Simulation summary

formula & symmetry & system & functional & remark & result & lab value \\
\hline
platinum dialuminide (PtAl$_{2}$) & No. 139 & Ag dopant on a Pt site, under +1% of biaxial strain in the (001) plane, 1 in 8 & DFT (LDA) & - & electronic density of states near the Fermi level (within about 0.4 eV) 0.396 states/eV per atom & - \\
ordered In$_{0.5}$Al$_{0.5}$BP$_{2}$ & No. 38 & Sn dopant on an Al site (site 1 of 2), 1 in 4 & r²SCAN+rVV10 & - & calculated largest E$_{g}$ near the Fermi energy 0.511 eV; calculated energy separation between the highest filled and lowest empty states 0.000 eV & - \\
NaLiAsPN$_{4}$ & No. 82 & (100) surface, 12.4 Å film & revPBE & doubtful: it includes the strain energy of another functional's geometry & surface energy 1.46 J m-2 & - \\
BeCd$_{2}$HgSe$_{4}$ & No. 25 & P dopant on a Se site (next to 2 Be and 2 Cd), 1 in 16 & DFT-PBEsol & - & lattice parameter along the a axis 4.054 Å; unit-cell edge length b 8.216 Å; unit cell dimension c 5.950 Å; mean distance between the dopant and its 4 nearest neighbours 2.338 Å; change in average atomic volume -1.127 % & - \\
TiTaGe$_{2}$Si$_{2}$ & No. 5 & - & PET-OMAD-S (machine-learned potential) & - & bulk modulus B 149 GPa & - \\
Si2N2O & Cmc21 & (110) surface, 14.1 Å film & DFT-PBEsol & - & conduction band minimum below the vacuum level 3.01 eV & - \\
YIn$_{3}$ & - & slab cut parallel to the (111) plane, about 10 Å thick, with Mg for the outermost In & WC & - & vacuum work function 2.98 eV & - \\
ZrPtSi & No. 216 & (110) surface, 6.4 Å film & DFT-PBEsol & - & average nearest-neighbor distance 2.526 Å; distance between the top and bottom atomic planes of the slab 4.429 Å; smallest interatomic separation 2.446 Å & - \\
KAuS & No. 63 & N dopant on a S site, 1 in 8 & DFT-PBE & - & total spin magnetic moment of the cell 1 μ_B; largest single-site spin moment (m$_{max}$) 0.717 μ_B & - \\
Ga$_{2}$Al$_{2}$C$_{3}$ & No. 166 & (11$\bar{2}$0) surface, 6.7 Å film & PBE+D3(BJ) & - & conduction band minimum below the vacuum level 3.59 eV & - \\
Si7C & P-43m & - & GFN1-xTB (tight binding) & - & electronic density of states near the Fermi level (within about 0.4 eV) 0.211 states/eV per atom & - \\
SiO2 & - & (100) film, about 8 Å thick, with S for the outermost O & DFT-PBE & - & IP 6.62 eV & - \\
perovskite barium stannate & - & - & DFT-PBEsol & - & lattice parameter along the a axis 4.125 Å & a = 4.11 Å (cubic) \\
GeSb$_{2}$Se$_{2}$Te$_{2}$ & No. 160 & two-dimensional structure, 2 layers & rev-vdW-DF2 & doubtful & IP 5.25 eV & - \\
TaSnSe4 & P-3m1 & As substituting for Se (next to 3 Ta), 25% As & PBE+D3(BJ) & - & electronic density of states near the Fermi level (within about 0.4 eV) 0.287 states/eV per atom & - \\
ordered CaMo$_{0.5}$W$_{0.5}$O$_{4}$ & No. 82 & - & DFT-PBEsol & doubtful: it includes the strain energy of another functional's geometry & ΔH$_{f}$ -2.63 eV per atom & - \\